Calculated properties

Crystal & Symmetry & Case & Method & Remark & Defect formation energy [eV] \\
\hline
KLiTa₂O₆ & Pmm2 & neutral H interstitial, 30-atom cell, from the pure elements & GGA-PBE & doubtful: it includes the strain energy of another functional's geometry & 0.84 \\
rock salt HfN & - & neutral N vacancy, 32-atom cell, Hf-rich & GGA-PBE & doubtful: it includes the strain energy of another functional's geometry & -0.34 \\
Si2CGe & P3m1 & neutral Ge vacancy, 36-atom cell, from the pure elements & PET-OMat-S (machine-learned potential) & - & -0.94 \\
Au2In3Sn & R3m & neutral Au-on-In antisite (site 1 of 3), 24-atom cell, from the pure elements & PET-OMAD-S (machine-learned potential) & - & 0.32 \\
ordered Mg₀.₅Cd₀.₅Te & P3m1 & neutral Mg on the Cd site, 36-atom cell, from the pure elements & LDA & - & -0.98 \\
La2LuScO6 & Pm & neutral O vacancy (site 4 of 6), 30-atom cell, from the pure elements & r2SCAN+D3(BJ)-ATM & - & 6.77 \\
SnSiGe2 & Pmm2 & neutral Si vacancy, 32-atom cell, from the pure elements & WC & doubtful: it includes the strain energy of another functional's geometry & 1.57 \\
sulvanite-type Cu3TaSe4 & P-43m & neutral Cu-on-Ta antisite, 32-atom cell, from the pure elements & PET-OMat-S (machine-learned potential) & - & 4.08 \\
NaLiAl2O4 & C2/m & neutral Na-on-Li antisite, 32-atom cell, from the pure elements & LDA & doubtful: it includes the strain energy of another functional's geometry & 0.58 \\
Co3Ni2Si10 & C2/m & neutral Si vacancy (site 3 of 5), 45-atom cell, from the pure elements & LDA & doubtful: it includes the strain energy of another functional's geometry & 1.92 \\
Ti₆CN₅ & P-1 & neutral Ti vacancy (next to 6 N), 24-atom cell, from the pure elements & r²SCAN & - & 3.71 \\
LiBeIrCu & F-43m & neutral Li on the Be site, 32-atom cell, from the pure elements & SevenNet-l3i5 (machine-learned potential) & - & 1.21 \\
HfO₂ & P4₂/nmc & neutral Hf self-interstitial, 24-atom cell, Hf-rich & MACE-MPA-0 (machine-learned potential) & - & 6.23 \\
KH₂OBr₃ & Pc & neutral Br vacancy (site 3 of 3), 28-atom cell, from the pure elements & GGA-PBEsol & - & 1.16 \\
YGaSe3 & P3m1 & neutral Y vacancy, 35-atom cell, from the pure elements & SevenNet-l3i5+D3(BJ) (machine-learned potential) & - & 7.24 \\
ordered Ge₀.₉₃₇₅Si₀.₀₆₂₅ & Pm & neutral Ge vacancy (site 14 of 15), 32-atom cell, Ge-rich & GGA-PBE & - & 2.10 \\
FePdSi₄ & R-3m & neutral Pd vacancy, 24-atom cell, from the pure elements & PET-OMat-S (machine-learned potential) & - & 2.74 \\
LiF & I4/mmm & neutral H interstitial, under +0.5% of biaxial strain in the (001) plane, 32-atom cell, F-rich & GGA-PBE & - & 3.62 \\
zinc blende Si₀.₅Sn₀.₅ & - & neutral Li interstitial, 32-atom cell, Si-rich & GGA-PBE & doubtful: it includes the strain energy of another functional's geometry & 0.24 \\
diamond cubic Si & - & neutral Si self-interstitial, 32-atom cell, from the pure elements & GGA-PBEsol & - & 3.32 \\
ScRuB & P31m & neutral Ru vacancy, 27-atom cell, from the pure elements & PET-OMat-S (machine-learned potential) & - & 2.14 \\
ordered In₀.₄Al₀.₆Sb & Cm & neutral In on the Al site (site 1 of 3), 30-atom cell, from the pure elements & GGA-PBEsol & doubtful: it includes the strain energy of another functional's geometry & -0.01 \\
Hf2ZrNbO8 & Amm2 & neutral Zr-on-Hf antisite, 24-atom cell, from the pure elements & SevenNet-0 (machine-learned potential) & - & 0.56 \\
Nb₃MoN₄ & Pmm2 & neutral Nb vacancy (site 3 of 3), 32-atom cell, from the pure elements & GGA-PBE & doubtful: it includes the strain energy of another functional's geometry & 1.91 \\
Cd₈S₄Se₃Te & Pm & neutral Te on the Cd site (site 3 of 8), 32-atom cell, from the pure elements & r²SCAN & doubtful: it includes the strain energy of another functional's geometry & 3.10 \\
W₄Mo₃ & I4/mmm & neutral W vacancy (next to 4 Mo and 4 W), 35-atom cell, W-rich & r2SCAN+SOC & doubtful: it includes the strain energy of another functional's geometry & 3.43 \\
Ga4AlSb5 & Cm & neutral Sb-on-Ga antisite (site 3 of 4), 30-atom cell, from the pure elements & PET-OMat-S (machine-learned potential) & - & 1.58 \\
ordered Ga₀.₇₅Al₀.₂₅P & Amm2 & neutral P vacancy (next to 1 Al and 3 Ga), 32-atom cell, from the pure elements & r²SCAN & doubtful: it includes the strain energy of another functional's geometry & 4.17 \\
GeSi2N4 & Pm & neutral Ge interstitial, 42-atom cell, from the pure elements & PET-OMat-S (machine-learned potential) & - & 4.66 \\
TiTaRu₂ & Fm-3m & neutral H interstitial, 32-atom cell, from the pure elements & r²SCAN & doubtful: it includes the strain energy of another functional's geometry & 0.27 \\
Ba₄Ti₂PtO₁₀ & Cmce & neutral Li interstitial, 34-atom cell, from the pure elements & r2SCAN+rVV10 & doubtful: it includes the strain energy of another functional's geometry & -0.14 \\
corundum (Al₂O₃) & - & neutral O self-interstitial, 40-atom cell, Al-rich & r²SCAN & - & 9.51 \\